Calculated properties

Cr2SeS2 (Immm) by r2SCAN + spin-orbit coupling => Cr orbital moment for magnetization along the b axis -0.006 μB, orbital moment μL of Cr for spins parallel to the a axis -0.013 μB
VLiSi2O6 pyroxene by r2SCAN + spin-orbit coupling => orbital magnetic moment of vanadium with spins along [1 0 −0.54] -0.038 μB
Rh4MnCa2P3 (P-4m2) by r2SCAN + spin-orbit coupling => m_orb(Mn) for M ∥ c 0.021 μB, orbital moment μL of Mn for spins parallel to the a axis 0.016 μB
MoF4 (Fmmm) by r2SCAN + spin-orbit coupling => m_orb(Mo) for M ∥ c -0.190 μB, orbital moment μL of Mo for spins parallel to the a axis -0.075 μB
Ca2CrTaO6 (P21/c) by r2SCAN + spin-orbit coupling => orbital magnetic moment of chromium with spins along [1 0 −0.19] -0.031 μB
SnPt6Fe (P4/mmm) by r2SCAN + spin-orbit coupling => m_orb(Fe) for M ∥ c 0.046 μB, Fe orbital moment for magnetization along the b axis 0.055 μB
Al4Rh2Co (P4/mmm) by r2SCAN + spin-orbit coupling => m_orb(Co) for M ∥ c 0.035 μB
MnLiCs2Cl6 (C2/m) by r2SCAN + spin-orbit coupling => Mn orbital moment for magnetization along the b axis 0.005 μB
Ir5CoSc6 (Cmmm) by r2SCAN + spin-orbit coupling => orbital moment μL of Co for spins parallel to the a axis 0.039 μB, Co orbital moment for magnetization along the b axis 0.040 μB
Fe14RuIr (Cmmm) by r2SCAN + spin-orbit coupling => m_orb(Ru) for M ∥ c 0.015 μB, m_orb(Ir) for M ∥ c 0.025 μB, Ru orbital moment for magnetization along the b axis 0.000 μB, Ir orbital moment for magnetization along the b axis 0.030 μB
AgPd4Fe (Pmmm) by r2SCAN + spin-orbit coupling => m_orb(Fe) for M ∥ c 0.071 μB, Fe orbital moment for magnetization along the b axis 0.062 μB
RuFe2Ti3 (P4/mmm) by r2SCAN + spin-orbit coupling => m_orb(Fe) for M ∥ c 0.018 μB, orbital moment μL of Fe for spins parallel to the a axis 0.018 μB